DFT results

amorphous indium gallium zinc oxide with an atomic ratio of In:Ga:Zn = 2:3:1, O atom (bonded to 1 In and 2 Ga at 1.84 to 2.43 Å), undefected host, quenched structure no. 6 by r2SCAN with semicore states (remark: such values missed their lab check; a learned potential made the glass) => quadrupole coupling C_Q of ¹⁷O 6.09 MHz
amorphous In-Ga-Zn oxide (In:Ga:Zn = 1:2:1), O atom (bonded to 2 In and 1 Ga; 2.93 Å from the defect) at interstitial H (charge -1; as H on metal; nearest metals Ga at 1.5 Å, Ga at 2.6 Å, Ga at 2.8 Å, Ga at 3.4 Å and Zn at 3.4 Å) by LAK on r2SCAN geometries (remark: such values missed their lab check; a learned potential made the glass; usually not the lowest form at this charge; includes a lasting rearrangement of the glass; the sign means little, as η is near 1) => quadrupole coupling C_Q of ¹⁷O 3.93 MHz